[r2SCAN+rVV10] amorphous Si3N4 with surface densities of 4.3 NH2 and 4.3 NH per nm², reaction Mo(CO)6 → MoC6O6(NH2)* (in which the surface's Si-N bond parts, with what it took from the surface in brackets) at a full inhibitor layer of acetic acid (bound by AcOH + NH2* → C2H3O2* + NH3; 4.3 per nm²), 1.16 nm² cell (remark: one patch of a glass that a learned potential made; the slab has a lower form): reacting O···Si separation at the transition state = 2.14 Å, reacting C···N separation at the transition state = 1.49 Å, reacting Si···N separation at the transition state = 1.95 Å
[r2SCAN+rVV10] SiO2 (amorphous, dried, strained exposed Si, 1.4 free OH/nm²), reaction MoO2Cl2 → MoO2Cl2* (in which the surface's O-Si bond parts) at a full inhibitor layer of (dimethylamino)trimethylsilane (bound by SiMe3(NMe2) → SiC3H9* + C2H6N*; 0.7 per nm²), 1.45 nm² cell (remark: an unconfirmed saddle; one patch of a glass that a learned potential made; the slab has a lower form): shorter of the two O-Si distances involved in the reaction at the transition state = 1.80 Å, longer of the two reacting O-Si distances at the TS = 2.04 Å, reacting Mo···O separation at the transition state = 2.23 Å